Calculations on NbO (Pm-3m) (+1% uniaxial strain along [111], other dimensions held) with N12 yield a softest optical mode frequency at q = 0 (negative if unstable) of 180.4 cm-1.

Calculations on Bi4SOSe2Cl4 (Cm) (+3% uniaxial deformation along [001]) with r²SCAN+D3(BJ) yield a softest optical mode frequency at q = 0 (negative if unstable) of -32.47 cm-1.

Calculations on NbAl2LiO6 (R3) with DFT (r2SCAN) yield a softest optical mode frequency at q = 0 (negative if unstable) of 233.6 cm-1, a relative permittivity εr (electronic contribution, averaged over directions) of 3.894, a directionally averaged long-wavelength refractive index of 1.973 and a ne − no of -0.091.

With DFT (r2SCAN), we obtain for SnCuHf2 (P4/mmm) a softest optical mode frequency at q = 0 (negative if unstable) of 91.15 cm-1.

With DFT (PBEsol), we obtain for ZrTiNbN3 (P3m1) a softest optical mode frequency at q = 0 (negative if unstable) of 152.1 cm-1.

With r²SCAN+rVV10, we obtain for Mn3LiS4F2 (P-3m1) (-1% uniaxial deformation along [11-20]) a softest optical mode frequency at q = 0 (negative if unstable) of 30.50 cm-1.

With DFT (PBEsol), we obtain for AlGa7N5As3 (P3m1) (-3% biaxial strain parallel to (0001)) a softest optical mode frequency at q = 0 (negative if unstable) of 25.07 cm-1.

Calculations on AlY2InN4 (I-4) with hybrid DFT (HSE06) yield a softest optical mode frequency at q = 0 (negative if unstable) of 159.0 cm-1.

With MACE-MPA-0 (machine-learned potential), we obtain for Ni2GeS4 (I-42m) a softest optical mode frequency at q = 0 (negative if unstable) of 78.40 cm-1.

With GFN1-xTB (tight binding), we obtain for tungsten triselenide (Pm-3m) ((001) plane strained biaxially by +2.4%, remaining dimensions unchanged) a softest optical mode frequency at q = 0 (negative if unstable) of -73.17 cm-1.

With PET-MAD-S 1.6 (machine-learned potential), we obtain for Zr2Cu4Se3S3 (Cm) (-1.5% biaxial strain parallel to (001)) a softest optical mode frequency at q = 0 (negative if unstable) of -25.81 cm-1.

With MACE-MPA-0 (machine-learned potential), we obtain for Hg3MgS4 (P3m1) (strained +6.75% in shear between [1-100] and [0001]) a softest optical mode frequency at q = 0 (negative if unstable) of 22.55 cm-1.

Calculations on iridium pernitride (P21/c) (+1.5% [100] uniaxial strain, lateral dimensions fixed) with PET-OMat-S (machine-learned potential) yield a softest optical mode frequency at q = 0 (negative if unstable) of 170.1 cm-1.

Calculations on antiperovskite Na3TeH with DFT (r2SCAN) yield a softest optical mode frequency at q = 0 (negative if unstable) of 106.2 cm-1, a relative permittivity εr (electronic contribution, averaged over directions) of 4.211, a directionally averaged long-wavelength refractive index of 2.052 and a ne − no of 0.000.

With DFT (r2SCAN), we obtain for CrV4 (I4/m) a softest optical mode frequency at q = 0 (negative if unstable) of 198.9 cm-1.

Calculations on Pt3SeS5 (P3m1) with rVV10 yield a softest optical mode frequency at q = 0 (negative if unstable) of 29.43 cm-1.

Calculations on TiIrFeGe (I-4m2) with DFT (PBEsol) yield a softest optical mode frequency at q = 0 (negative if unstable) of 131.4 cm-1.

With DFT (PBEsol), we obtain for Cd2Ge2AsP2Sb (C2) a softest optical mode frequency at q = 0 (negative if unstable) of 44.72 cm-1.

Calculations on Zn2RuCa (P4/mmm) with HSE12+SOC yield a softest optical mode frequency at q = 0 (negative if unstable) of 136.8 cm-1.

Calculations on Lu4N2O3 (C2/m) with DFT (PBEsol) yield a softest optical mode frequency at q = 0 (negative if unstable) of 70.94 cm-1, a relative permittivity εr (electronic contribution, averaged over directions) of 5.663 and a directionally averaged long-wavelength refractive index of 2.380.

With DFT (PBEsol), we obtain for LaBaNaBr6 (P3) a softest optical mode frequency at q = 0 (negative if unstable) of 51.75 cm-1.

With SevenNet-l3i5 (machine-learned potential), we obtain for HfZn3Mg3O8 (C2/m) a softest optical mode frequency at q = 0 (negative if unstable) of 23.65 cm-1.

With DFT (PBEsol), we obtain for Ba2CoGa (R3m) (+1% uniaxial strain along [11-20], other dimensions held) a softest optical mode frequency at q = 0 (negative if unstable) of 35.33 cm-1.

With DFT (PBEsol), we obtain for ZnAuZr (I4mm) a softest optical mode frequency at q = 0 (negative if unstable) of 123.6 cm-1.